DFT results

[AM05] ordered Ba1.5Sr0.5CuAsO in Pm, #6 (remark: doubtful: it includes the strain energy of another functional's geometry): formation energy referenced to the P21/m phases of Ba2CuAsO and Sr2CuAsO = 14.56 meV per atom